Computed values

DFT (PBEsol) predicts that O at the N position ($\mathrm{O_{N}}$) (site 2 of 3) in monoclinic SrZnC$_2$N$_4$ (P2$_1$/m, #11) (1-in-16 replacement) has a ΔE$_{sub}$ of -0.7 eV.